{"formula": "PbMgSe2", "sg": "#59", "xc": "rev-vdW-DF2", "volume [Å³/atom]": 29.0}
{"formula": "ordered Cu2NiSi0.5Ge0.5O5", "sg": "#8", "case": "uniaxially strained by +2.25% along [001]", "xc": "GGA-PBEsol", "spin polarisation near the Fermi level [%]": -7.10, "largest spin moment on one atom [μB]": 1.531}